Calculated properties

When triclinic Na₂Mg(SO₃)₂·2H₂O (P1̄, No. 2) is calculated with r2SCAN+rVV10, the m*_DOS,h is 23 m_0, the Nv at 300 K is 2.8e+21 cm⁻³ and the energy separation between the two highest valence bands is 0.13 eV. When CuMn5Br12 (C2/m) is calculated with r2SCAN+U+rVV10, the m*_DOS,h is 6.1 m_0, the Nv at 300 K is 3.8e+20 cm⁻³ and the splitting between the top valence band and the next same-spin band is 0.03 eV. When monoclinic AgRhCl₄ (C2/m, No. 12) is calculated with r2SCAN+rVV10, the m*_DOS,h is 2.6 m_0, the Nv at 300 K is 1.1e+20 cm⁻³ and the energy separation between the two highest valence bands is 0.66 eV. When monoclinic C₂H₃CuN₄S (P2₁/c, No. 14) is calculated with r2SCAN+rVV10, the m*_DOS,h is 2.3 m_0, the Nv at 300 K is 8.8e+19 cm⁻³ and the energy separation between the two highest valence bands is 0.03 eV. When CoMoTeO6 (P21212) is calculated with r2SCAN+U+rVV10, the m*_DOS,h is 4.2 m_0, the Nv at 300 K is 2.2e+20 cm⁻³ and the splitting between the top valence band and the next same-spin band is 0.33 eV. We ran r2SCAN+rVV10 on AuP10 (P-1) and found that its m*_DOS,h is 3.8 m_0, its Nv at 300 K is 1.9e+20 cm⁻³ and its energy separation between the two highest valence bands is 0.15 eV. When orthorhombic TlGaOS (Pca2₁, No. 29) is calculated with r2SCAN+rVV10, the m*_DOS,h is 2.6 m_0, the Nv at 300 K is 1e+20 cm⁻³ and the energy separation between the two highest valence bands is 0.51 eV. When triclinic NaSCN·2H₂O (P1̄, No. 2) is calculated with r2SCAN+rVV10, the m*_DOS,h is 7.0 m_0, the Nv at 300 K is 4.6e+20 cm⁻³ and the energy separation between the two highest valence bands is 0.08 eV.